When ScNb2O6 in P21/c is calculated with GGA-PBEsol, the elastic Debye temperature is 612.9 K. We ran GGA-PBEsol on TaRh₂Zn in I4/mmm and found that its elastic Debye temperature is 361.6 K. We ran r²SCAN on Sn₂HgO₂Cl₂ in C2/m and found that its elastic Debye temperature is 148.5 K. When Cs₂Ca₂H₂Cl₃F in Fmmm is calculated with PET-MAD-S 1.6 (machine-learned potential), the elastic Debye temperature is 277.2 K. We ran MACE-MPA-0 (machine-learned potential) on SrMgZnSb₂O₈ in P3 and found that its elastic Debye temperature is 260.8 K. When In₃GaP₃Sb in Amm2 is calculated with SevenNet-0 (machine-learned potential), the elastic Debye temperature is 234.3 K. We ran MACE-MPA-0 (machine-learned potential) on BaIrS₂ in Cmcm and found that its elastic Debye temperature is 199.2 K. When Sn₅Se₅S in C2/m is calculated with GGA-PBEsol, the elastic Debye temperature is 211.5 K. When BaAgBiSe₃ in P2₁/m is calculated with GGA-PBEsol, the elastic Debye temperature is 192.8 K. When Nb₄Ru₅Ir in P1̄ is calculated with GGA-PBEsol, the elastic Debye temperature is 399.4 K. When Ta5Nb6Pd in Immm is calculated with GGA-PBEsol, the elastic Debye temperature is 252.4 K. We ran GGA-PBEsol on Ba₆PdAg₅ in Cmmm and found that its elastic Debye temperature is 150.6 K. We ran r²SCAN on Zr₄Se₇S in R3m and found that its elastic Debye temperature is 252.6 K. We ran GGA-PBEsol on CaGa₂Al in Pnma and found that its elastic Debye temperature is 357.6 K. We ran PET-OMat-S (machine-learned potential) on Mg₂SeS in P4̄m2 and found that its elastic Debye temperature is 289.9 K. We ran GGA-PBEsol on Ba₂SrCaSe₄ in P2/m and found that its elastic Debye temperature is 244.4 K. We ran LDA on Al2SiSe in I-42d and found that its elastic Debye temperature is 389.0 K. We ran r²SCAN on KPbBr₃ in Cmcm and found that its elastic Debye temperature is 126.9 K. We ran r²SCAN on Rb2K2AuBr2Cl in P2/m and found that its elastic Debye temperature is 144.6 K. When CaMgF4 in I41md is calculated with PBE0, the elastic Debye temperature is 440.7 K. We ran GGA-PBEsol on Mg₃ZrPt₂ in Pmc2₁ and found that its elastic Debye temperature is 229.8 K. When Sr₃Ir₂Ga₄ in C2/m is calculated with GGA-PBEsol, the elastic Debye temperature is 207.2 K. When Sr₄CaO₅ in I4/m is calculated with GGA-PBEsol, the elastic Debye temperature is 467.9 K. We ran GGA-PBEsol on TiAgAl2 in I-4m2 and found that its elastic Debye temperature is 413.9 K.